[PET-MAD-S 1.6 (machine-learned potential)] K2ZrWO6 (space group P4/mmm): compression modulus = 159 GPa
[GGA-PBEsol] Mg5ZnO6 (space group P4/mmm): compression modulus = 165 GPa